formula, space group, system, functional, remark, total energy with respect to the P3m1 configuration with 33% unlike-atom pairs [meV atom⁻¹]
trigonal LiGeBiSe3, #156, P3m1 order with 50% unlike pairs, hybrid DFT (HSE06), -, -0.976
trigonal Pt3SeS3Te2, #156, P3m1 order with 0% unlike pairs, PET-OMAD-S (machine-learned potential), doubtful: it includes the strain energy of another functional's geometry, 10.33
trigonal InAlBAs3, #156, P3m1 order with 50% unlike pairs, DFT (LDA), doubtful: it includes the strain energy of another functional's geometry, -42.43
trigonal Ga3PAsSb, #156, P3m1 order with 17% unlike pairs, r2SCAN-L, doubtful: it includes the strain energy of another functional's geometry, -1.311